DFT results

Calculations on the cubic KMgH3(100)/orthorhombic K2PtS2(011) interface with r2SCAN+rVV10 yield an ideal work of separation of 0.59 J/m^2, a shortest nearest-neighbor distance across the interface of 2.55 Å and an interface dipole Δ of -0.26 eV.

Calculations on the hexagonal WC(10-10)/rhombohedral PtCoO2(0001) interface with r2SCAN+rVV10 yield an ideal work of separation of 6.38 J/m^2, a shortest nearest-neighbor distance across the interface of 1.98 Å and a work function of WC minus that of PtCoO2 of 0.21 eV.

Calculations on the tetragonal AgGaS2(101)/orthorhombic Ag3AsS4(010) interface with r2SCAN+rVV10 yield an ideal work of separation of 0.44 J/m^2, a shortest nearest-neighbor distance across the interface of 2.53 Å and an interface dipole Δ of -0.15 eV.

With r2SCAN+rVV10, we obtain for the tetragonal HgCdTe2(112) [zincblende (110)]/tetragonal ZrO2(100) interface an ideal work of separation of 0.47 J/m^2, a shortest nearest-neighbor distance across the interface of 2.27 Å and an interface dipole Δ of 1.12 eV.

Calculations on the cubic NdSe(100)/tetragonal Ba2CaWO6(110) interface with r2SCAN+rVV10 (remark: this method failed a lab check: work of separation) yield an ideal work of separation of 1.53 J/m^2.

With r2SCAN+rVV10, we obtain for the hexagonal CuI(11-20)/cubic LuN(100) interface an ideal work of separation of 0.60 J/m^2, a shortest nearest-neighbor distance across the interface of 1.90 Å and an interface dipole Δ of 1.06 eV.

Calculations on the tetragonal AgInS2(110)/tetragonal CdGeAs2(110) interface with r2SCAN+rVV10 yield a work of separation W_sep of 1.25 J/m^2, a distance between the closest film and substrate atoms of 2.31 Å and an interface dipole Δ of 0.36 eV.

Calculations on a bilayer of TcCl3 with r2SCAN+rVV10 yield a W_sep of 0.234 J/m^2, a tangential stiffness of 11.7 GPa/nm and an interlayer gap d_gap (nucleus to nucleus) of 2.739 Å.

With r2SCAN+rVV10, we obtain for the cubic Rb2Se(111)/orthorhombic FeSe2(001) interface an ideal work of separation of 0.37 J/m^2, a shortest nearest-neighbor distance across the interface of 2.54 Å and an interface dipole Δ of -2.71 eV.

Calculations on the monoclinic ZnV2O6(10-1)/monoclinic La2SiO5(010) interface with r2SCAN+rVV10 yield an ideal work of separation of 0.88 J/m^2, a shortest nearest-neighbor distance across the interface of 1.85 Å and an interface dipole Δ of 0.60 eV.

With r2SCAN+rVV10, we obtain for Cmcm ZrSi(010) on Ia-3 Mg3P2(100) (remark: this method failed a lab check: work of separation) an ideal work of separation of 1.28 J/m^2.

Calculations on the orthorhombic CaSnO3(001)/cubic Pr2O3(110) interface with r2SCAN+rVV10 yield an ideal work of separation of 1.95 J/m^2, a shortest nearest-neighbor distance across the interface of 2.06 Å and an interface dipole Δ of 1.80 eV.

With r2SCAN+rVV10, we obtain for the hexagonal VP(10-10)/trigonal ZrTe2(0001) interface an ideal work of separation of 0.34 J/m^2, a shortest nearest-neighbor distance across the interface of 2.87 Å and a work function of VP minus that of ZrTe2 of -0.12 eV.

Calculations on the orthorhombic TiGe2(010)/orthorhombic GeS(100) interface with r2SCAN+rVV10 (remark: this method failed a lab check: work of separation) yield an ideal work of separation of 0.58 J/m^2.

With r2SCAN+rVV10, we obtain for Rh(001) deposited on SrO-terminated SrTiO3(001) (remark: this method failed a lab check: a work of adhesion's change between two substrates) an ideal work of separation of 1.22 J/m^2, a work of adhesion (limited to the metal's work of cohesion) of 1.22 J/m^2 and a contact angle (CA) of 127 degrees.

With r2SCAN+rVV10, we obtain for the cubic CaF2(110)/trigonal SrMg2Sb2(10-11) interface an ideal work of separation of 0.64 J/m^2, a shortest nearest-neighbor distance across the interface of 1.95 Å and an interface dipole Δ of -1.59 eV.

With r2SCAN+rVV10, we obtain for the orthorhombic InI(010)/cubic Ca3PN(100) interface an ideal work of separation of 0.96 J/m^2, a shortest nearest-neighbor distance across the interface of 2.15 Å and an interface dipole Δ of 1.29 eV.

With r2SCAN+rVV10, we obtain for the tetragonal CoPt(100)/orthorhombic TiSi(001) interface an ideal work of separation of 4.15 J/m^2, a shortest nearest-neighbor distance across the interface of 2.23 Å and a work function of CoPt minus that of TiSi of 0.82 eV.

With r2SCAN+rVV10, we obtain for the tetragonal AlInP2(100) [zincblende (110)]/tetragonal InGaP2(112) [zincblende (110)] interface, fit 3 a work of separation W_sep of 2.05 J/m^2, a distance between the closest film and substrate atoms of 2.37 Å and an interface dipole Δ of 0.10 eV.

With r2SCAN+rVV10, we obtain for the rhombohedral Ge4As2Te7(0001)/rhombohedral NiCl2(0001) interface an ideal work of separation of 0.25 J/m^2, a shortest nearest-neighbor distance across the interface of 3.75 Å and an interface dipole Δ of -0.91 eV.

With r2SCAN+rVV10, we obtain for P-4m2 CdZnTe2(100) [zincblende (110)] on P63/mmc InGaO3(10-12) an ideal work of separation of 0.73 J/m^2, a shortest nearest-neighbor distance across the interface of 1.91 Å and an interface dipole Δ of -0.76 eV.

Calculations on the orthorhombic Sr2In2O5(100)/orthorhombic SrZrO3(010) interface with r2SCAN+rVV10 yield an ideal work of separation of 1.80 J/m^2, a shortest nearest-neighbor distance across the interface of 2.00 Å and an interface dipole Δ of 0.30 eV.

With r2SCAN+rVV10, we obtain for Au(001) deposited on B-terminated VB2(0001) an ideal work of separation of 2.49 J/m^2, a work of adhesion (limited to the metal's work of cohesion) of 2.49 J/m^2, a contact angle (CA) of 38 degrees and a metal–substrate distance of 2.12 Å.

Calculations on P4/mcc TaTe4(100) on I-4 BPO4(100) with r2SCAN+rVV10 (remark: this method failed a lab check: work of separation) yield an ideal work of separation of 0.10 J/m^2.